Calculated properties

rev-vdW-DF2 gives SiC [P-6m2] a density of states at the Fermi level of 0.285 states/eV per atom and a mean Fermi velocity of 10.66 10⁵ m/s.
GGA-PBE predicts that rock-salt NbN (remark: doubtful) has a density of states at the Fermi level of 0.521 states/eV per atom and a mean Fermi velocity of 7.693 10⁵ m/s.
GGA-PBE predicts that Co3Mn3AsP2 [P-62m, #189] has a density of states at the Fermi level of 0.492 states/eV per atom, a spin polarisation near the Fermi level of -48.12 % and a largest spin moment on one atom of 2.841 μB.
GGA-PBE predicts that strontium zirconium silicide (SrZrSi2) [Amm2, #38] has a density of states at the Fermi level of 0.514 states/eV per atom and a mean Fermi velocity of 3.985 10⁵ m/s.
GGA-PBEsol gives barium niobium zirconium oxide (Ba2NbZrO6) [P4/mmm, #123] (ε_biax = -4.5% in the (100) plane, all other strains zero) a density of states at the Fermi level of 0.178 states/eV per atom and a mean in-plane stress, positive in tension of -25.34 GPa.
optB86b-vdW gives zinc-blende TaN [F-43m, #216] a density of states at the Fermi level of 0.717 states/eV per atom, a mean Fermi velocity of 3.560 10⁵ m/s and an energy relative to the P-62m structure of 548.6 meV/atom.
LDA gives Mn2AsBr [P3m1, #156] a density of states at the Fermi level of 0.524 states/eV per atom, a mean Fermi velocity of 1.639 10⁵ m/s and a largest spin moment on one atom of 3.714 μB.
LDA gives indium phosphide (InP) [P4/nmm, #129] (remark: doubtful) a density of states at the Fermi level of 0.256 states/eV per atom and a mean Fermi velocity of 3.801 10⁵ m/s.